Simulation summary

Compound; Symmetry; Case; Method; Remark; Isotropic HFCC for lanthanum-139 [MHz]; Anisotropic HF constant b of ¹³⁹La (defined by A∥ = a + 2b) [MHz]
A-type La2O3; -; Ni-on-La substitution (NiLa), charge -1, spin 1, about C3v symmetry, nucleus: La with 7 O at 2.37 to 2.86 Å, 3.94 Å from the atom with the most spin, mean of 6 alike; PBEsol on HSE06 geometries; "hardly checked against measurements for such a metal; the isotropic part lacks core polarization"; 5.05; 0.96
ordered Hf0.5Zr0.5O2; Pc; complex formed by a La-on-Hf substitution and a Ta-on-Hf substitution (LaHf–TaHf), polar orthorhombic phase, Hf and Zr in alternate (001) planes, charge -1, spin 1/2, about C1 symmetry, nucleus: La with 8 O at 2.22 to 2.96 Å, part of the defect, 3.79 Å from the atom with the most spin; HSE06; "hardly checked against measurements for such a metal; the isotropic part lacks core polarization"; -2.82; 0.86
ferroelectric orthorhombic HfO2; -; complex formed by a La-on-Hf substitution and a H interstitial defect (La_{Hf}–H_{i}), charge -1, spin 1/2, about C1 symmetry, nucleus: La with 8 O at 2.26 to 3.02 Å and 1 H at 2.34 Å, part of the defect, 2.34 Å from the atom with the most spin; DD-PBE0 on HSE06 geometries; "this charge is never the stable one; the electron may be partly the host's own; the isotropic part lacks core polarization"; -8.42; 4.20